With r2SCAN + Landauer transport, we obtain for the Cu-doped Σ9 (114)[1-10] symmetric tilt grain boundary in bcc Mo (replacing Mo, 2.37 solute atoms per nm²) (remark: this method missed its lab check on pure metals' clean boundaries; may not be converged) a solute contribution to the specific grain boundary resistance of -0.067 fΩ m², a specific resistance of 0.824 fΩ m², an electron reflection coefficient R (mean) of 50.3 % and a G/A (Landauer) of 0.6105 ×10¹⁵ S/m².
With PBEsol + Landauer transport, we obtain for Cu at the Σ11 (113) symmetric tilt boundary about [1-10] in fcc Ir (replacing Ir, 1.17 solute atoms per nm²) (remark: the same calculation in r2SCAN missed its lab check on pure metals' clean boundaries; may not be converged) a solute contribution to the specific grain boundary resistance of 0.062 fΩ m², a specific resistance of 0.341 fΩ m², an electron reflection coefficient R (mean) of 41.2 % and a G/A (Landauer) of 1.207 ×10¹⁵ S/m².
Calculations on Cl-for-Ti substitution at the (011) twin boundary of C54-TiSi2 (0.88 at./nm² of solute, a < b < c) with PBEsol + Landauer transport (remark: the same calculation in r2SCAN missed its lab check on pure metals' clean boundaries; may not be converged) yield a solute contribution to the specific grain boundary resistance of 0.487 fΩ m², a specific resistance of 1.27 fΩ m², an electron reflection coefficient R (mean) of 43.7 % and a G/A (Landauer) of 0.3443 ×10¹⁵ S/m².
With PBEsol + Landauer transport, we obtain for the Cl impurity in a Σ5(001) twist boundary of FCC Cu (replacing Cu, 1.56 solute atoms per nm²) (remark: the same calculation in r2SCAN missed its lab check on pure metals' clean boundaries; may not be converged) a solute contribution to the specific grain boundary resistance of 0.162 fΩ m², a specific resistance of 0.322 fΩ m², an electron reflection coefficient R (mean) of 26.3 % and a G/A (Landauer) of 0.8180 ×10¹⁵ S/m².
Calculations on interstitial F at the Σ11 (113)[1-10] symmetric tilt grain boundary in L12 Al3Sc (solute coverage of 0.9 nm⁻²) with r2SCAN + Landauer transport (remark: this method missed its lab check on pure metals' clean boundaries; may not be converged) yield a solute contribution to the specific grain boundary resistance of -0.17 fΩ m², a specific resistance of 1.57 fΩ m², an electron reflection coefficient R (mean) of 47.2 % and a G/A (Landauer) of 0.3016 ×10¹⁵ S/m².
With LAK + Landauer transport, we obtain for C impurity at the hcp Ru (11-21)[1-100] symmetric tilt GB (solute in interstitial positions, 1.19 per nm² of boundary area) (remark: the same calculation in r2SCAN missed its lab check on pure metals' clean boundaries; may not be converged) a solute contribution to the specific grain boundary resistance of 0.077 fΩ m², a specific resistance of 0.475 fΩ m², an electron reflection coefficient R (mean) of 42.7 % and a G/A (Landauer) of 0.8986 ×10¹⁵ S/m².
Calculations on Ta substituting for Ni at the Σ3 (112)[1-10] symmetric tilt grain boundary in CsCl-type NiAl (2.49 solute atoms per nm²) with LAK + Landauer transport (remark: the same calculation in r2SCAN missed its lab check on pure metals' clean boundaries; may not be converged) yield a solute contribution to the specific grain boundary resistance of 0.442 fΩ m², a specific resistance of 0.748 fΩ m², an electron reflection coefficient R (mean) of 43.9 % and a G/A (Landauer) of 0.5865 ×10¹⁵ S/m².
Calculations on the H-decorated Σ9 (221)[1-10] symmetric tilt grain boundary in fcc Rh (solute in interstitial positions, 2.31 per nm² of boundary area) with r2SCAN + Landauer transport (remark: this method missed its lab check on pure metals' clean boundaries; may not be converged) yield a solute contribution to the specific grain boundary resistance of 0.003 fΩ m², a specific resistance of 0.407 fΩ m², an electron reflection coefficient R (mean) of 47.9 % and a G/A (Landauer) of 1.175 ×10¹⁵ S/m².
Calculations on interstitial H at the Σ9 (221)[1-10] symmetric tilt grain boundary in fluorite CoSi2 (solute coverage of 0.79 nm⁻²) with LAK + Landauer transport (remark: the same calculation in r2SCAN missed its lab check on pure metals' clean boundaries; may not be converged) yield a solute contribution to the specific grain boundary resistance of 0.020 fΩ m², a specific resistance of 2.07 fΩ m², an electron reflection coefficient R (mean) of 62.6 % and a G/A (Landauer) of 0.3018 ×10¹⁵ S/m².
With LAK + Landauer transport, we obtain for interstitial N at the (211) twin boundary in θ-CuAl2 (solute coverage of 2.71 nm⁻²) (remark: the same calculation in r2SCAN missed its lab check on pure metals' clean boundaries; may include another fault beside the boundary; may not be converged) a solute contribution to the specific grain boundary resistance of 0.118 fΩ m², a specific resistance of 1.07 fΩ m², an electron reflection coefficient R (mean) of 49.8 % and a G/A (Landauer) of 0.4675 ×10¹⁵ S/m².
Calculations on the Cu-decorated Σ9 (221)[1-10] symmetric tilt grain boundary in fcc Al (solute in interstitial positions, 4.18 per nm² of boundary area) with PBEsol + Landauer transport (remark: the same calculation in r2SCAN missed its lab check on pure metals' clean boundaries; the solute changed the boundary's structure; may not be converged) yield a solute contribution to the specific grain boundary resistance of 0.029 fΩ m², a specific resistance of 0.375 fΩ m², an electron reflection coefficient R (mean) of 35.4 % and a G/A (Landauer) of 0.9437 ×10¹⁵ S/m².
With PBEsol + Landauer transport, we obtain for the S-decorated Σ9 [1-10] (221) symmetrical tilt GB in CsCl-type RuAl (S on Al sites) (solute coverage of 1.25 nm⁻²) (remark: the same calculation in r2SCAN missed its lab check on pure metals' clean boundaries; may not be converged) a solute contribution to the specific grain boundary resistance of 0.049 fΩ m², a specific resistance of 0.868 fΩ m², an electron reflection coefficient R (mean) of 54.4 % and a G/A (Landauer) of 0.6273 ×10¹⁵ S/m².
With PBEsol + Landauer transport, we obtain for O_i at the asymmetric 104° (2 -3 5)/(-1 0 -1) GB in NiSi (MnP type) (number 19 of 156 candidate sites, most stable first, ranked by a machine-learned force field, solute areal density 0.79 nm⁻²) (remark: the same calculation in r2SCAN missed its lab check on pure metals' clean boundaries; may depend on the cell's size; may not be converged) a solute contribution to the specific grain boundary resistance of 0.11 fΩ m², a specific resistance of 1.96 fΩ m², a mean probability of electron backscattering into the (2 -3 5) grain for incidence from that grain of 52.5 %, a mean probability of electron backscattering into the (-1 0 -1) grain for incidence from that grain of 56.1 % and a G/A (Landauer) of 0.2773 ×10¹⁵ S/m².